{"compound": "SrMnGe(100) surface", "space_group": "P4/nmm", "system": "film thickness 9.9 Å", "method": "DFT-HSE06", "D(E) averaged from about 0.2 eV below to about 0.2 eV above EF [states/eV per atom]": 0.359, "electron spin polarization in an energy window around EF [%]": 37.61, "maximum local spin moment [Bohr magnetons]": 3.913}
{"compound": "SrFeO2Cl(100) surface", "space_group": "C2/m", "system": "film thickness 9.5 Å", "method": "HSE12s", "remark": "not the ground state", "IP [eV]": 7.07}